r2SCAN+rVV10 gives a single Al adatom at a close-packed step of Mo(110) (remark: this method missed its lab check on barriers; the slab's magnetism may be an artefact) a hopping barrier on the upper terrace of 0.517 eV, a hopping barrier along the step's foot of 0.504 eV, a barrier for descending the step by a hop, from its upper edge of 1.016 eV, a Ehrlich-Schwoebel barrier by a hop (descent saddle less terrace saddle) of 0.697 eV, a barrier for descending the step by exchange, from its upper edge of 1.088 eV and a Ehrlich-Schwoebel barrier by exchange (descent saddle less terrace saddle) of 0.770 eV.